Relaxed structures from a DFT study of an O vacancy in amorphous InGaZnO4

They can include metastable forms and reference structures, such as a clean host or a free molecule. Learned potentials proposed many of the starting structures, and made any amorphous part.

A periodic cell (Ga24In24O95Zn24, charge +2), relaxed in r2SCAN:
167
Lattice="12.9591 0 0 0 12.9591 0 0 0 12.9591" pbc="T T T"
O 7.581 0.444 0.148
O 10.44 0.634 0.277
O 3.263 5.727 0.346
Zn 1.226 10.251 0.253
In 5.337 6.176 0.407
Zn 9.033 8.059 0.491
Zn 11.32 9.879 0.545
In 10.304 2.677 0.611
In 11.981 7.024 0.809
O 0.505 0.955 1.132
O 7.677 6.781 1.111
Zn 11.883 12.755 1.125
O 9.938 4.668 1.18
O 2.797 9.639 1.186
O 12.669 10.999 1.341
O 6.744 2.585 1.501
In 2.597 4.054 1.47
O 10.563 8.43 1.607
In 4.377 11.041 1.602
O 6.1 9.588 1.703
O 8.987 11.443 1.712
O 3.562 12.949 1.679
Ga 7.131 0.839 1.906
O 4.177 2.949 2.094
Zn 1.712 12.729 2.153
O 0.603 3.957 2.261
O 5.551 5.475 2.327
Ga 7.4 10.803 2.337
O 0.489 7.044 2.413
O 6.221 12.274 2.462
O 10.913 2.57 2.654
Ga 5.863 3.669 2.711
In 2.213 8.353 2.652
Ga 3.778 1.368 2.904
Ga 7.823 6.277 2.891
O 8.504 1.005 3.128
In 12.872 2.058 3.072
O 4.093 7.632 3.203
Zn 9.873 12.55 3.219
O 11.765 12.688 3.172
In 9.976 4.32 3.332
Ga 0.852 5.462 3.272
Ga 12.598 11.02 3.296
O 1.459 11.246 3.332
O 1.982 1.381 3.484
O 7.821 4.44 3.498
O 2.7 5.154 3.497
O 9.614 6.451 3.464
Zn 10.69 8.032 3.575
Ga 4.432 5.898 3.844
In 5.565 8.982 3.823
O 4.248 10.684 3.813
O 11.838 9.522 4.008
O 7.444 9.983 3.952
O 6.808 7.187 4.135
O 5.137 1.298 4.162
Zn 5.186 12.302 4.435
O 5.272 4.167 4.488
O 1.897 8.888 4.633
Ga 2.455 10.832 4.904
In 8.014 1.073 5.077
O 0.478 5.356 5.055
O 9.472 12.084 5.15
O 12.935 1.788 5.151
O 10.777 4.091 5.33
Zn 7.083 4.537 5.312
Ga 1.747 1.168 5.432
O 3.043 12.636 5.364
O 11.281 7.256 5.541
Zn 8.159 10.717 5.51
O 3.943 6.205 5.705
O 6.765 12.405 5.73
In 2.365 4.71 5.771
In 12.873 8.966 5.784
O 2.756 2.692 5.922
Ga 11.787 5.502 5.896
Ga 7.192 7.696 5.881
O 0.6 10.974 5.877
In 4.866 2.531 5.955
O 7.059 2.681 6.045
O 5.677 8.734 6.046
Zn 11.418 2.343 6.188
In 3.08 8.1 6.27
O 8.581 8.854 6.377
O 9.566 1.483 6.554
O 6.987 5.989 6.648
O 3.308 10.187 6.596
Ga 10.201 7.984 6.889
Ga 9.931 12.589 6.861
O 1.164 7.878 7.066
O 11.312 9.397 7.229
O 1.372 0.386 7.261
Ga 0.143 11.908 7.339
O 4.781 0.982 7.444
In 3.375 12.188 7.427
Ga 5.255 5.945 7.493
Ga 6.358 12.755 7.504
O 4.739 4.148 7.56
Zn 8.114 2.427 7.707
O 12.157 5.504 7.695
O 11.52 12.763 7.677
O 2.023 5.043 7.812
O 8.684 11.709 7.94
O 4.196 7.422 8.024
In 5.217 9.435 8.046
O 12.38 2.483 8.12
O 9.595 6.859 8.172
O 5.304 11.467 8.171
Zn 8.526 9.804 8.351
O 7.157 0.973 8.648
Zn 8.059 5.708 8.6
In 0.821 6.607 8.61
Zn 1.349 1.729 8.656
O 8.498 3.845 8.845
Ga 12.166 4.117 8.846
Ga 3.303 4.153 8.764
O 7.002 8.94 9.039
O 0.127 11.026 9.03
Zn 11.808 9.584 9.084
O 6.154 6.068 9.214
Zn 11.604 1.004 9.259
O 2.966 2.462 9.333
O 2.727 12.28 9.382
In 4.919 1.532 9.547
Zn 8.537 0.016 9.617
O 12.269 7.728 9.756
O 9.901 9.334 9.79
O 9.873 1.427 9.875
O 4.094 9.432 9.87
O 0.521 4.509 10.136
O 10.847 4.502 10.194
In 10.273 7.101 10.173
In 4.026 7.391 10.171
Ga 1.118 11.996 10.221
Ga 9.41 3.176 10.269
O 3.841 5.153 10.266
O 0.355 0.781 10.376
O 1.954 7.057 10.427
Zn 5.882 4.644 10.487
Zn 7.044 7.642 10.463
O 6.004 2.775 10.731
O 8.41 6.271 10.658
O 5.011 12.949 10.835
In 3.866 11.22 10.855
O 8.191 11.82 11.135
Ga 9.056 10.162 11.192
Zn 0.469 7.829 11.331
Ga 12.184 4.587 11.542
In 2.162 5.159 11.572
O 1.844 11.315 11.744
O 5.434 7.598 11.81
O 8.835 3.254 12.017
Zn 6.386 12.421 11.96
O 7.974 8.979 12.095
In 0.724 1.813 12.211
O 11.956 2.964 12.294
O 10.39 6.837 12.321
O 10.31 10.919 12.3
O 6.534 4.819 12.378
O 0.162 5.883 12.418
Zn 6.81 2.786 12.48
O 2.085 3.283 12.518
O 5.159 10.929 12.544
In 8.616 5.376 12.614
Zn 6.095 9.242 12.701
O 12.9 8.761 12.832
Ga 9.155 12.327 12.937

A periodic cell (Ga24In24O95Zn24, charge +2), relaxed in HSE06:
167
Lattice="12.9591 0 0 0 12.9591 0 0 0 12.9591" pbc="T T T"
O 7.559 0.454 0.153
Zn 1.24 10.249 0.245
O 10.425 0.641 0.298
O 3.275 5.704 0.306
In 5.335 6.155 0.391
Zn 9.056 8.028 0.487
Zn 11.34 9.9 0.529
In 10.305 2.674 0.61
In 12.03 7.067 0.784
O 0.496 0.971 1.142
O 7.696 6.763 1.111
O 9.865 4.617 1.187
O 2.789 9.645 1.213
Zn 11.878 12.77 1.154
O 12.688 11.008 1.337
In 2.598 4.063 1.442
O 6.717 2.587 1.516
O 10.599 8.433 1.583
In 4.367 11.04 1.608
O 6.088 9.606 1.713
O 8.952 11.46 1.716
O 3.546 12.935 1.695
Ga 7.129 0.85 1.914
O 4.148 2.944 2.084
Zn 1.696 12.732 2.177
O 0.624 3.973 2.251
O 5.524 5.475 2.312
Ga 7.375 10.823 2.347
O 0.518 7.056 2.395
O 6.207 12.295 2.465
O 10.944 2.59 2.644
Ga 5.823 3.675 2.699
In 2.229 8.37 2.679
Ga 3.761 1.367 2.902
Ga 7.864 6.283 2.891
O 8.489 1.011 3.147
In 12.894 2.099 3.073
O 4.102 7.645 3.205
Zn 9.849 12.539 3.233
O 11.739 12.65 3.174
In 9.971 4.307 3.328
Ga 0.871 5.477 3.256
Ga 12.594 11.007 3.288
O 9.663 6.439 3.428
O 1.446 11.248 3.356
O 1.973 1.382 3.491
O 7.837 4.466 3.511
O 2.704 5.159 3.466
Zn 10.722 8.025 3.559
Ga 4.415 5.904 3.831
In 5.565 8.989 3.832
O 4.248 10.683 3.814
O 11.863 9.507 4.017
O 7.413 10.018 3.965
O 6.851 7.218 4.115
O 5.1 1.301 4.169
Zn 5.192 12.304 4.428
O 5.262 4.17 4.474
O 1.901 8.886 4.646
Ga 2.449 10.828 4.918
O 0.49 5.353 5.034
In 8.01 1.073 5.089
O 12.938 1.787 5.139
O 9.464 12.077 5.161
O 10.794 4.09 5.315
Zn 7.067 4.532 5.302
Ga 1.747 1.172 5.438
O 3.026 12.631 5.383
Zn 8.162 10.711 5.524
O 11.285 7.245 5.551
O 3.907 6.219 5.68
O 6.761 12.433 5.738
In 2.368 4.721 5.766
In 12.879 8.971 5.8
In 4.856 2.53 5.949
O 2.755 2.708 5.907
Ga 11.803 5.495 5.883
Ga 7.197 7.696 5.87
O 0.612 10.958 5.915
O 7.042 2.675 6.04
O 5.69 8.733 6.047
Zn 11.42 2.338 6.182
In 3.078 8.098 6.284
O 8.592 8.838 6.381
O 9.556 1.476 6.545
O 6.985 5.996 6.633
O 3.309 10.174 6.598
Ga 10.21 7.967 6.893
Ga 9.928 12.588 6.862
O 1.166 7.873 7.068
O 11.318 9.377 7.236
O 1.371 0.395 7.268
Ga 0.145 11.92 7.348
In 3.367 12.175 7.427
O 4.763 0.996 7.46
O 4.734 4.167 7.54
Ga 5.291 5.945 7.519
Ga 6.323 12.778 7.498
Zn 8.096 2.418 7.707
O 12.166 5.489 7.683
O 11.523 12.779 7.655
O 2.019 5.045 7.802
O 8.718 11.686 7.947
O 4.225 7.415 8.023
In 5.234 9.432 8.044
O 12.381 2.486 8.133
O 5.293 11.459 8.127
O 9.606 6.872 8.2
Zn 8.541 9.785 8.361
O 7.159 0.956 8.641
Zn 8.094 5.692 8.625
In 0.814 6.6 8.597
Zn 1.345 1.738 8.661
Ga 3.305 4.164 8.744
O 8.511 3.826 8.847
Ga 12.165 4.119 8.849
O 7.002 8.944 9.047
O 0.102 11.056 9.047
Zn 11.808 9.588 9.085
O 6.189 6.045 9.22
Zn 11.61 0.996 9.256
O 2.967 2.479 9.322
O 2.724 12.26 9.373
In 4.884 1.522 9.564
Zn 8.539 12.955 9.606
O 12.264 7.721 9.746
O 9.903 9.339 9.824
O 9.88 1.407 9.881
O 4.111 9.428 9.862
O 0.516 4.526 10.135
O 10.855 4.473 10.194
O 3.84 5.165 10.244
In 10.271 7.131 10.196
In 4.02 7.398 10.165
Ga 1.123 12.005 10.226
Ga 9.422 3.153 10.267
O 0.365 0.784 10.404
O 1.962 7.049 10.401
Zn 5.866 4.628 10.493
Zn 7.043 7.636 10.469
O 5.965 2.758 10.739
O 8.43 6.284 10.683
In 3.861 11.205 10.85
O 5.006 12.921 10.811
O 8.184 11.822 11.15
Ga 9.047 10.17 11.216
Zn 0.477 7.818 11.303
Ga 12.182 4.603 11.541
In 2.165 5.151 11.546
O 1.859 11.294 11.725
O 5.422 7.589 11.812
O 8.834 3.242 12.004
Zn 6.372 12.41 11.962
O 7.98 8.977 12.112
In 0.705 1.827 12.229
O 11.96 2.991 12.315
O 10.425 6.803 12.326
O 10.292 10.935 12.32
O 6.536 4.811 12.374
O 0.178 5.892 12.408
Zn 6.816 2.774 12.478
O 2.069 3.288 12.502
O 5.141 10.921 12.548
In 8.611 5.354 12.614
Zn 6.095 9.238 12.713
O 12.91 8.779 12.79
Ga 9.138 12.343 12.948
